Simulation summary

[r²SCAN] monoclinic Rb₂MoO₄: rms displacement along one axis at 298 K (Rb) = 0.148 Å, rms displacement along one axis at 298 K (Mo) = 0.122 Å, rms displacement along one axis at 298 K (O) = 0.166 Å
[r²SCAN+U] KCr3(SO4)2(OH)6 (R-3m): rms displacement along one axis at 298 K (K) = 0.117 Å, rms displacement along one axis at 298 K (Cr) = 0.070 Å, rms displacement along one axis at 298 K (H) = 0.153 Å, rms displacement along one axis at 298 K (S) = 0.074 Å, rms displacement along one axis at 298 K (O) = 0.095 Å
[r²SCAN] Co₂CrGa Heusler alloy: rms displacement along one axis at 298 K (Co) = 0.069 Å, rms displacement along one axis at 298 K (Cr) = 0.065 Å, rms displacement along one axis at 298 K (Ga) = 0.069 Å
[r²SCAN] Cs₂Li₂TiO₄ (P1̄): rms displacement along one axis at 298 K (Cs) = 0.140 Å, rms displacement along one axis at 298 K (Li) = 0.125 Å, rms displacement along one axis at 298 K (Ti) = 0.093 Å, rms displacement along one axis at 298 K (O) = 0.123 Å
[r²SCAN] CuRu₂O₆ (P4₂/mnm): rms displacement along one axis at 298 K (Cu) = 0.064 Å, rms displacement along one axis at 298 K (Ru) = 0.054 Å, rms displacement along one axis at 298 K (O) = 0.077 Å
[r²SCAN+rVV10] ordered WSe₁.₅S₀.₅ (P6̄m2): rms displacement along one axis at 298 K (W) = 0.064 Å, rms displacement along one axis at 298 K (Se) = 0.071 Å, rms displacement along one axis at 298 K (S) = 0.073 Å
[r²SCAN] LiNbO3-type PbZnO₃ (R3c): rms displacement along one axis at 298 K (Pb) = 0.066 Å, rms displacement along one axis at 298 K (Zn) = 0.085 Å, rms displacement along one axis at 298 K (O) = 0.083 Å
[r²SCAN+rVV10] NH₄Gd(C₂O₄)₂·H₂O (P2/c): rms displacement along one axis at 298 K (N) = 0.169 Å, rms displacement along one axis at 298 K (H) = 0.211 Å, rms displacement along one axis at 298 K (Gd) = 0.099 Å, rms displacement along one axis at 298 K (C) = 0.116 Å, rms displacement along one axis at 298 K (O) = 0.142 Å